r²SCAN predicts that an H atom (of a hydroxyl; nearest O at 0.988 and 1.63 Å; its O has Ga at 1.96 Å (which has 5 O), Ga at 1.99 Å (5 O)) at interstitial H (charge -1; as a hydroxyl; nearest metals Ga at 2.4 Å, Ga at 2.6 Å, Ga at 2.6 Å, Ga at 2.7 Å and Ga at 2.8 Å) in amorphous Ga2O3 (remark: such values missed their lab check, which had only other elements; a learned potential made the glass; metals trap two of the electrons; includes a lasting rearrangement of the glass) has a NQCC C_Q for ²H of 0.217 MHz and a ηQ of 0.04. HSE06 on r²SCAN geometries predicts that an H atom (neighbours In at 1.97 Å (which has 5 O), In at 2.07 Å (4 O), In at 2.24 Å (3 O); nearest O at 2.53 and 2.64 Å) at an O vacancy holding one H (charge -1; as H on metal; the missing O was bonded to 3 In; nearest metals In at 1.7 Å, In at 2.3 Å, In at 2.5 Å, In at 3.0 Å and In at 3.0 Å) in amorphous InZnO_x (In/Zn = 2/1) (remark: such values missed their lab check, which had only other elements; a learned potential made the glass; the structure isn't a minimum in HSE06; it may ionize in a larger cell; metals trap two of the electrons, and in HSE06 such forms are almost never as stable as charge +1; the sign means little, as η is near 1) has a NQCC C_Q for ²H of 0.027 MHz and a ηQ of 0.94. LAK on r²SCAN geometries gives an H atom (of a hydroxyl; nearest O at 0.982 and 1.83 Å; its O has Ga at 1.85 Å (which has 4 O), Zn at 2.12 Å (4 O)) at interstitial H (charge +1; as a hydroxyl; nearest metals Ga at 2.3 Å, Zn at 2.4 Å, Zn at 2.8 Å, Ga at 3.0 Å and Ga at 3.3 Å) in amorphous GaZnO_x (Ga/Zn = 5/1) (remark: such values missed their lab check, which had only other elements; a learned potential made the glass) a NQCC C_Q for ²H of 0.238 MHz and a ηQ of 0.12. LAK on r²SCAN geometries predicts that an H atom (neighbours In at 1.80 Å (which has 4 O), In at 1.93 Å (5 O); nearest O at 2.66 and 2.67 Å) at an O vacancy holding two H (charge 0; as two H on metals; the missing O was bonded to 3 In; nearest metals In at 1.9 Å, In at 2.1 Å, In at 2.3 Å, In at 3.1 Å and Ga at 3.4 Å) in amorphous indium gallium zinc oxide with an atomic ratio of In:Ga:Zn = 2:1:1 (remark: such values missed their lab check, which had only other elements; a learned potential made the glass) has a NQCC C_Q for ²H of 0.070 MHz and a ηQ of 0.20. r²SCAN predicts that an H atom (of a hydroxyl; nearest O at 1.003 and 1.69 Å; its O has Zn at 1.92 Å (which has 4 O), Zn at 2.08 Å (5 O), Zn at 2.09 Å (4 O)) at interstitial H (charge +1; as a hydroxyl; nearest metals Zn at 2.5 Å, Zn at 2.6 Å, Zn at 2.6 Å, Zn at 2.7 Å and Zn at 2.7 Å) in amorphous GaZnO_x (Ga/Zn = 1/5) (remark: such values missed their lab check, which had only other elements; a learned potential made the glass; includes a lasting rearrangement of the glass) has a NQCC C_Q for ²H of 0.187 MHz and a ηQ of 0.03. HSE06 on r²SCAN geometries predicts that an H atom (neighbours In at 1.83 Å (which has 4 O); nearest O at 2.65 and 2.69 Å) at two interstitial H from a split H2 (charge 0; as one H on metal and a hydroxyl; the metals nearest to either H are In at 1.8 Å, Zn at 2.3 Å, Zn at 2.4 Å, In at 2.8 Å and In at 2.8 Å) in amorphous InZnO_x (In/Zn = 5/1) (remark: such values missed their lab check, which had only other elements; a learned potential made the glass) has a NQCC C_Q for ²H of 0.045 MHz and a ηQ of 0.10. r²SCAN gives an H atom (of a hydroxyl; nearest O at 0.972 and 2.32 Å; its O has Ga at 2.05 Å (which has 5 O), Zn at 2.15 Å (4 O), In at 2.33 Å (5 O)) at interstitial H (charge +1; as a hydroxyl; nearest metals Ga at 2.4 Å, Zn at 2.6 Å, In at 2.7 Å, Ga at 3.2 Å and Zn at 3.3 Å) in InGaZnO4 (amorphous, low density, 4.75 g/cm³) (remark: such values missed their lab check, which had only other elements; a learned potential made the glass; includes a lasting rearrangement of the glass) a NQCC C_Q for ²H of 0.282 MHz and a ηQ of 0.03. HSE06 on r²SCAN geometries predicts that an H atom (neighbours Zn at 1.57 Å (which has 3 O), Zn at 1.99 Å (4 O); nearest O at 2.58 and 2.60 Å) at interstitial H (charge -1; as H on metal; nearest metals Zn at 1.6 Å, Zn at 2.0 Å, Zn at 3.2 Å, Ga at 3.2 Å and Zn at 3.5 Å) in amorphous GaZnO_x (Ga/Zn = 1/1) (remark: such values missed their lab check, which had only other elements; a learned potential made the glass; usually not the lowest form at this charge) has a NQCC C_Q for ²H of 0.058 MHz and a ηQ of 0.36. HSE06 on r²SCAN geometries gives an H atom (of a hydroxyl; nearest O at 0.964 and 2.39 Å; its O has In at 2.16 Å (which has 6 O), In at 2.22 Å (5 O), Zn at 2.28 Å (5 O)) at interstitial H (charge +1; as a hydroxyl; nearest metals In at 2.7 Å, In at 2.8 Å, Zn at 2.8 Å, Zn at 2.8 Å and Ga at 3.1 Å) in amorphous indium gallium zinc oxide with an atomic ratio of In:Ga:Zn = 2:1:3 (remark: such values missed their lab check, which had only other elements; a learned potential made the glass; includes a lasting rearrangement of the glass) a NQCC C_Q for ²H of 0.309 MHz and a ηQ of 0.03.